[r²SCAN] Y2SnSe in I41/amd: B_0 = 65 GPa
[r²SCAN] titanium palladium silicide TiPdSi in Pnma: B_0 = 179 GPa
[r²SCAN] cobalt nickel germanide CoNi₃Ge₄ in Pm: B_0 = 147 GPa
[r²SCAN] Ni2PtCu in P4/mmm: B_0 = 212 GPa
[r²SCAN] Ca₈TaNb₇O₂₄(O₂)₄ in P1: B_0 = 98 GPa
[r2SCAN+rVV10] Cu₂SnSeS₂ in Imm2: B_0 = 74 GPa
[r²SCAN] KAsO₂NH in R-3: B_0 = 31 GPa
[r2SCAN+rVV10] terbium rhodium antimonide TbRhSb in Pnma: B_0 = 126 GPa